Al7InN4P4 (Cm), +3% biaxial strain in the (010) plane by DFT (PBE) → energy relative to the unstrained cell 20.42 meV/atom, mean in-plane stress, positive in tension 6.841 GPa
Zr3N (R-3c), -1.5% biaxial strain in the (0001) plane by PBE+rVV10L (remark: doubtful: it includes the strain energy of another functional's geometry) → energy relative to the unstrained cell 12.90 meV/atom
GaIn3As4 (R3m), +1.2% [0001] uniaxial strain by rev-vdW-DF2 → energy relative to the unstrained cell 0.996 meV/atom, uniaxial stress, positive in tension 1.026 GPa
tetragonal BaTiO3 (P4mm), +2.4% uniaxial strain along [110] by DFT (PBEsol) → energy relative to the unstrained cell 5.879 meV/atom, uniaxial stress, positive in tension 6.234 GPa